Task: estimate the r2SCAN with HSE06 band edges result for C incorporated on the N sublattice (C_N) in 4H-AlN (2a site (0, 0, 0.31), most favorable growth conditions for the defect).
Answer: formation energy with Fermi level in mid gap 1.52 eV

Q: What does DFT (r2SCAN) give for the YCuAs2(100) surface [P4/nmm, #129] (top layer YCuAs2, then YCuAs2)?
A: The work function is 3.96 eV.

Task: estimate the r2SCAN+rVV10 result for the Cu2InGaTe4(101) surface [I-42m, #121] (top layer a half-occupied layer of In, then Te).
Answer: work function 5.04 eV

Q: What does DFT (r2SCAN) give for MgS2O7 [P-1, #2]?
A: The volume is 13.5 Å³ per atom.